NaScTi2O6 [R3]; DFT-r2SCAN; highest phonon frequency at q = 0 for the cell used in the calculation: 809.5 cm^-1
Ba2OsH6 [Fm-3m]; PET-OMat-S (machine-learned potential); volume per atom: 14.8 Å³ per atom